DFT results

1. amorphous InGaZnO4 generated with a cooling rate of 3 K/ps, Ga atom (bonded to 4 O; to 5 O without the defect; 3.81 Å from the defect) at an O vacancy holding one H (charge +1; as H on metal; the missing O was bonded to 2 In and 1 Ga; nearest metals Ga at 1.9 Å, In at 2.0 Å, In at 2.4 Å, Ga at 3.3 Å and Zn at 3.4 Å): HSE06 on r2SCAN geometries (remark: such values missed their lab check; a learned potential made the glass) NQCC C_Q for Ga-71 19.2 MHz